Calculated properties

Gd-doped polar orthorhombic Hf₀.₅Zr₀.₅O₂ (Pca2₁) with Gd on 12.5% of cation sites and charge-compensating vacancies on 3.12% of O sites (zero pressure, one Hf₁₄Zr₁₄Gd₄O₆₂ SQS) was studied in HSE06 on r2SCAN+rVV10 geometries (remark: not checked against measurements; 4f levels left out), where its calculated energy gap (counting any defect levels) equals 5.27 eV.
Interstitial Ir in alpha-quartz SiO2 (P3221) (net spin 2 μB at charge +1 and 1 μB at charge 0, in a metastable form at charge +1) was studied in HSE06 (remark: such barriers missed their lab check, and real ones can be far lower), where its classical barrier to electron trapping by the defect in charge state +1, from configuration-coordinate curves equals 1.77 eV, its nonradiative electron capture barrier in the Marcus approximation, charge state +1 before capture equals 0.49 eV and its Marcus hole-capture barrier, q = 0 equals 0.61 eV.
Within PBEsol ΔSCF on r2SCAN+rVV10 geometries, a Xe atom (bonded to Ru of the surface) of reacted XeF2 (split into Xe (on Ru) and 2 × F (on Ru)) on uncovered (0001) face of ruthenium (0.99 nm⁻² coverage) (remark: its lab check passed, but had no case like this; other products may be lower) is found to have a BE(Xe 3d5/2) relative to the Fermi edge with single-line experimental calibration of 669.98 eV.
Bis(ethylcyclopentadienyl)ruthenium adsorbed on a full inhibitor layer of acetylacetone (enol) (bound by Hacac → C5H7O2* + ½ H2; 2.7 per nm²), less one molecule per cell, on bare Co(0001) (1.47 nm² cell, gas at 10 Pa) was studied in transition-state theory on optB88-vdW//r2SCAN+rVV10 (remark: not checked against measurements; with estimated vibrations), where its log10 of the equilibrium site occupancy (fraction of sites) by the intact molecule at 250 °C, neglecting reactions equals -4.1.
Within r2SCAN+rVV10, the reaction HfCl4 → HfCl3* + Cl* at a full inhibitor layer of (dimethylamino)trimethylsilane (bound by SiMe3(NMe2) → SiC5H14N* + ½ H2; 2.0 per nm²) on clean (100) facet of Cu (1.01 nm² periodic slab model) (remark: not checked against measurements; the inhibitors move aside, over an unknown barrier; the top may be a constrained point on the way into the layer) is found to have an apparent activation energy relative to the separated reactants of -0.10 eV and a ΔETS = ETS(with inhibitor) − ETS(without inhibitor), best site on each surface of 1.26 eV.
Within rev-vdW-DF2 on r2SCAN+rVV10 geometries, one NH3 molecule in hydrogen-free silicon oxycarbide glass with 9 atomic percent carbon (simulated as Si₄₂C₁₀O₆₄) (bottleneck geometry for a single cell: centre to nearest atom of the empty glass 1.57 Å, ring composition 9 Si, 2 C and 7 O, shortest guest–glass separation H···O 1.70 Å) (remark: not checked against measurements; the glass is a bond-switching model; for the intact gas, which may also react with the glass) is found to have an overall permeation barrier along the optimal minimum-energy path (MEP) through the glass, referenced to the isolated gas species of 1.86 eV and a percolation barrier for diffusion through the glass, measured from the deepest site of 2.67 eV.
Within rev-vdW-DF2//r2SCAN+rVV10, the reaction Hf(OCH3)* + Cl* + CH3OH(g) → Hf(OCH3)2* + HCl(g) at a top Hf atom (originally bonded to 4 O and 3 Cl) on chlorinated monoclinic HfO₂(1̄11) surface at a Cl coverage of 9.2 nm⁻² (in-plane supercell area: 1.31 nm2) (remark: not checked against measurements; includes the strain of a crowded layer; may include a rearrangement of the surface) is found to have a reaction energy for uptake of the ligand of -0.32 eV.
A B_Ge-Si_Ge pair in diamond-cubic germanium (at the measured lattice, charge -1, atom: B with 1 Si at 2.08 Å and 3 Ge at 2.15 to 2.16 Å, part of the defect) was studied in r2SCAN ΔSCF (remark: such values missed their lab check, which had only other elements; one k-point can split like atoms by about 0.3 eV), where its B 1s core-level shift with respect to B_Ge in the -1 charge state equals -0.09 eV, its initial-state B 1s binding-energy shift with respect to the B_Ge defect with charge -1 equals -0.14 eV and its core-hole screening contribution to the B 1s binding-energy shift with respect to substitutional B_Ge with charge -1 equals 0.05 eV.
a bilayer of α-In2Se3-type In2S3 (fourfold side down) in AbBcA BaAcB stacking (sites lettered from the bottom, anions in capitals) was studied in rev-vdW-DF2 (remark: not checked against measurements; rough, as the gap is nearly or fully closed; a layer's own planes slip at some shifts, so it may keep its form only by symmetry; sensitive to the choice of valence shells), where its interlayer spacing d (between the facing atomic planes) equals 2.913 angstrom.
SrHfO₃ (perovskite, 8 f.u.) with Nb-for-Hf substitution (×2) and Sr vacancy (×1) (stress-free P1 cell, most stable ordering found, pseudocubic frame with a ≤ b ≤ c) was studied in PBEsol on r2SCAN+rVV10 geometries (remark: this method missed its lab check), where its clamped-ion permittivity ε∞,a equals 4.69, its ε^∞_bb equals 4.67 and its ε^∞_cc equals 4.73.
Within r2SCAN+rVV10, WCl₆ adsorbed on the clean Mo(110) surface (molecularly adsorbed at 0.89 per nm²) (remark: this method missed its lab check; at best metastable, as a reacted form is lower in r2SCAN+rVV10) is found to have an energy of adsorption, negative when adsorption is favorable of -4.27 eV.
Within PBEsol ΔSCF on r2SCAN geometries, the point defect Mo_Ga in β-gallium oxide (charge +3, on the Ga site with 4 O at 1.84 to 1.87 Å, atom: O with 1 Mo at 1.75 Å and 2 Ga at 2.20 to 2.21 Å, 1.8 Å from the defect) (remark: such values missed their lab check; less sure, as charge may have moved towards the hole) is found to have a ΔEB(O 1s) relative to the same site in the perfect lattice of 2.35 eV and an O 1s BE shift referenced to the mean over O sites in the pristine host of 2.13 eV.
InAs (F-43m) with Si on 3.7% of the In sites (6.6×10²⁰ cm⁻³) (periodic array of neutral dopants, at the undoped r2SCAN+rVV10 lattice, no spin-orbit coupling) was studied in TASK on r2SCAN geometries (remark: the same calculation in HSE06 missed its lab check), where its shift of the absorption onset to higher energy on filling the rigid bands of the undoped host with as many electrons equals 1.403 eV, its m*_opt (undoped host, rigid bands, same electron concentration) equals 0.264 m_e and its unscreened free-carrier plasma energy from rigid filling of the undoped host's conduction bands to the same electron concentration equals 1.85 eV.
Within LC-ωPBE-D3(BJ)/SMD//B3LYP-D4, the aqueous cleavage of the Si-O bond of Si(CH3)3-OSi(OH)3 (a cluster model of a silylated oxide or low-k film) by water (helped by F⁻) (3 further explicit waters, etchant at 1 mol/L, direct path with no adduct) (remark: this method missed its lab check) is found to have an activation free energy at 25 °C (largest rise from the reactants or any earlier minimum) of 118.0 kJ/mol and a common logarithm of the transition-state theory (TST) rate per bond per second in 1 molar etchant at 25 °C of -7.9.
SiH₄(ads) on β-Si₃N₄(101̄0), surface termination 4.5 NH₂/nm² + 4.5 NH/nm² (molecularly adsorbed at 0.76 per nm²) was studied in RPA@PBEsol//r2SCAN+rVV10 (remark: not checked against measurements), where its energy of adsorption, negative when adsorption is favorable equals -0.19 eV.
An O atom (bonded to 1 In, 1 Ga and 1 Zn; 3.84 Å from the defect) at interstitial H (charge -1; as a hydroxyl; nearest metals Zn at 2.4 Å, Zn at 2.4 Å, Ga at 2.5 Å, In at 2.9 Å and Ga at 2.9 Å) in low-density amorphous InGaZnO₄ (5.53 g/cm³) was studied in HSE06 on r2SCAN geometries (remark: such values missed their lab check; a learned potential made the glass; metals trap two of the electrons, and in HSE06 such forms are almost never as stable as charge +1; includes a lasting rearrangement of the glass), where its ¹⁷O C_Q equals 5.55 MHz.